With HSE06 hybrid DFT, we obtain for a Hf vacancy in monoclinic hafnia (M_tot = 1 μ_B at q = -1, M_tot = 0 μ_B at q = -2, metastable state at q = -2) (remark: one charge is never the lowest (negative U); one vibration describes it poorly; such barriers missed their lab check, and real ones can be far lower) a classical e⁻ capture barrier (CCD curve crossing, q_initial = -1) of 0.56 eV and an activation barrier for capture of an electron at charge -1, Marcus model of 0.29 eV.

With HSE06 hybrid DFT, we obtain for Si-site Hf adjacent to interstitial H in α-quartz silicon dioxide (M_tot = 1 μ_B at q = 0, M_tot = 0 μ_B at q = -1, metastable state at q = -1) (remark: one charge is never the lowest (negative U); one vibration describes it poorly; such barriers missed their lab check, and real ones can be far lower) a classical e⁻ capture barrier (CCD curve crossing, q_initial = 0) of 0.42 eV, an activation barrier for capture of an electron at charge 0, Marcus model of 0.23 eV and an Eb (Marcus), hole capture, q = -1 of 0.70 eV.

With HSE06 hybrid DFT, we obtain for a nitrogen–silicon divacancy in β-silicon nitride [P63/m, hexagonal] (N site, CN = 3 (Si), d_avg = 1.73 Å, M = 1 μB (q = -2), 0 μB (q = -3)) (remark: one charge is never the lowest (negative U); such barriers missed their lab check, and real ones can be far lower) a classical e⁻ capture barrier (CCD curve crossing, q_initial = -2) of 1.70 eV, an activation barrier for capture of an electron at charge -2, Marcus model of 2.14 eV and an Eb (Marcus), hole capture, q = -3 of 0.81 eV.

With r2SCAN meta-GGA, we obtain for N-site Si in gallium(III) nitride (M_tot = 1 μ_B at q = +2, M_tot = 2 μ_B at q = +1, metastable state at q = +2) (remark: one charge is never the lowest (negative U); the same atoms are lower as another defect; the carrier changes its orbital on the way; from an extrapolated curve; such barriers missed their lab check, and real ones can be far lower) a classical e⁻ capture barrier (CCD curve crossing, q_initial = +2) of 1.57 eV.

With HISS, we obtain for Au on a lattice site adjacent to Sb on a lattice site in silicon (total magnetic moment 1 μB for q = +1 and 2 μB for q = 0) (remark: the spin is unsure; the carrier changes its orbital on the way; from an extrapolated curve; such barriers missed their lab check, and real ones can be far lower) a classical e⁻ capture barrier (CCD curve crossing, q_initial = +1) of 1.71 eV and a classical hole capture barrier at charge 0 from the configuration coordinate diagram of 0.10 eV.

With HSE06 hybrid DFT, we obtain for Ga-site Fe in beta-gallium(III) oxide [C2/m, monoclinic] (Ga site, CN = 6 (O), d_avg = 2.00 Å, M = 5 μB (q = 0), 4 μB (q = -1)) (remark: this level is far from its measurements; such barriers missed their lab check, and real ones can be far lower) a classical e⁻ capture barrier (CCD curve crossing, q_initial = 0) of 0.06 eV and an activation barrier for capture of an electron at charge 0, Marcus model of 0.06 eV.

With HSE06 hybrid DFT, we obtain for an O vacancy in sapphire (aluminum oxide) (total magnetic moment 0 μB for q = +2 and 1 μB for q = +1) (remark: such barriers missed their lab check, and real ones can be far lower) a classical e⁻ capture barrier (CCD curve crossing, q_initial = +2) of 1.73 eV, an activation barrier for capture of an electron at charge +2, Marcus model of 1.52 eV, a classical hole capture barrier at charge +1 from the configuration coordinate diagram of 0.66 eV and an Eb (Marcus), hole capture, q = +1 of 0.59 eV.

Calculations on Li on In's site in bixbyite In2O3 [Ia-3] (on the In site with 6 O neighbours at a mean 2.19 Å, net spin 1 μB at charge +1 and 0 μB at charge 0) with DD-r2SCAN (remark: the same atoms are lower as another defect; the carrier changes its orbital on the way; the host also self-traps holes; from an extrapolated curve; such barriers missed their lab check, and real ones can be far lower) yield a classical hole capture barrier at charge 0 from the configuration coordinate diagram of 0.00 eV.

With HSE06 hybrid DFT, we obtain for a N vacancy in aluminum nitride (total magnetic moment 1 μB for q = +2 and 0 μB for q = +1) (remark: such barriers missed their lab check, and real ones can be far lower) a classical hole capture barrier at charge +1 from the configuration coordinate diagram of 0.00 eV and an Eb (Marcus), hole capture, q = +1 of 0.01 eV.

With HSE06 hybrid DFT, we obtain for Se on Si's site in zinc-blende SiGe [F-43m] (an ordered alloy, net spin 0 μB at charge +2 and 1 μB at charge +1) (remark: such barriers missed their lab check, and real ones can be far lower) a classical hole capture barrier at charge +1 from the configuration coordinate diagram of 1.35 eV and an Eb (Marcus), hole capture, q = +1 of 1.26 eV.

Calculations on Ga-site Cr in gallium(III) arsenide (total magnetic moment 3 μB for q = 0 and 4 μB for q = -1) with HISS (remark: from an extrapolated curve; such barriers missed their lab check, and real ones can be far lower) yield a classical e⁻ capture barrier (CCD curve crossing, q_initial = 0) of 1.78 eV and a classical hole capture barrier at charge -1 from the configuration coordinate diagram of 0.24 eV.

Calculations on an O vacancy in m-zirconium dioxide (4-fold Zr-coordinated O site, mean distance 2.21 Å, total magnetic moment 1 μB for q = +1 and 0 μB for q = 0, metastable configuration for q = +1) with r2SCAN meta-GGA (remark: the host also self-traps holes; such barriers missed their lab check, and real ones can be far lower) yield a classical hole capture barrier at charge 0 from the configuration coordinate diagram of 1.44 eV and an Eb (Marcus), hole capture, q = 0 of 1.36 eV.